When CdZnSSe [R3m] is calculated with optB88-vdW, the volume is 25 Å³/atom.